BiAsO3 (P21/c) / r2SCAN shifted to the HSE06 gap + SOC / refractive index n for 589 nm light polarised at 52° to the c axis: 2.32 / refractive index at 589 nm in a direction 15° from the a axis: 2.38 / refractive index along the b axis at 589 nm: 2.40
RbHf2Br9 (P2/c) / r2SCAN+rVV10 / volume per atom: 32.3 Å³ per atom